When MgCu2-type LaAl2 is calculated with DFT-PBEsol, the crystal density is 4.893 g cm⁻³, the nearest-neighbor distance averaged over all atoms is 3.014 angstrom, the length of lattice vector a is 8.060 angstrom and the ⟨dNN⟩ (La site, 16-fold coordination) is 3.379 angstrom. As measured, it has a density of 4.74 g/cm³ (X-ray density) and a = 8.14 Å (C15).
We ran DFT (r2SCAN) on rock-salt TiN in Fm-3m, No. 225 and found that its average DOS within approximately ±0.4 eV of the Fermi level is 0.407 states/eV per atom, its orientationally averaged unscreened plasma frequency is 7.869 eV and its direction-averaged ρλ is 5.987 10⁻¹⁶ Ω m². Experimentally, it has a plasma energy of 7 eV.
We ran optB88-vdW on trigonal Ag2 Pt1 in P-3m1, No. 164 and found that its average DOS within approximately ±0.2 eV of the Fermi level is 0.374 states/eV per atom, its average electron speed at the Fermi level is 8.652 10⁵ m/s, its orientationally averaged unscreened plasma frequency is 6.847 eV, its free-carrier plasma energy in the ab plane is 7.389 eV, its unscreened plasma frequency along c is 5.610 eV and its direction-averaged ρλ is 9.533 10⁻¹⁶ Ω m².
We ran DFT-PBEsol on cubic Cl3 F1 Na4 in Pm-3m, No. 221 and found that its crystal density is 2.243 g cm⁻³, its nearest-neighbor distance averaged over all atoms is 2.719 angstrom, its length of lattice vector a is 5.439 angstrom, its avg. distance from Cl to its 6 NNs is 2.719 angstrom and its avg. distance from F to its 6 NNs is 2.719 angstrom.
We ran DFT (LDA) on L10 TiGa in P4/mmm, No. 123 (fixed TiAl cell) and found that its average DOS within approximately ±0.2 eV of the Fermi level is 0.728 states/eV per atom, its average electron speed at the Fermi level is 4.142 10⁵ m/s and its highest spin magnetic moment among all atomic sites is 0.000 Bohr magnetons.
When tetragonal Cd1 Ti1 in P4/nmm, No. 129 is calculated with DFT-PBEsol, the resistivity ρ at 300 K is 22.2 uOhm cm.
When hexagonal Mo1 P1 in P-6m2, No. 187 is calculated with DFT-PBE, the average DOS within approximately ±0.2 eV of the Fermi level is 0.414 states/eV per atom and the average electron speed at the Fermi level is 5.919 10⁵ m/s.
When delafossite AgInO2 in R-3m (+0.5% biaxial strain in the (0001) plane) is calculated with SCAN, the E_strain is 0.141 meV atom⁻¹ and the average in-plane stress (σxx + σyy)/2 (tensile > 0) is 1.042 GPa.